{"compound": "Ti8BiO7", "space_group": "Cmmm, orthorhombic", "method": "GGA-PBE", "net magnetic moment μ [μB/atom]": 0.04}
{"compound": "TiMn2 Laves phase", "system": "(0001) plane strained biaxially by +1.2%", "method": "r²SCAN", "net magnetic moment μ [μB/atom]": 1.58}
{"compound": "Ni2SO6", "space_group": "P4_2/mnm, tetragonal", "method": "r²SCAN", "net magnetic moment μ [μB/atom]": 0.44}
{"compound": "PtFe2O4", "space_group": "Imma, orthorhombic", "method": "r²SCAN", "net magnetic moment μ [μB/atom]": 0.01}